DFT results

SrSe2 (C2/c) by PBEsol → mean distance between the strontium site and the 8 closest atoms 3.153 Å
SrAg2IrF8 (P2/m) by r2SCAN → mean distance between the strontium site and the 8 closest atoms 2.536 Å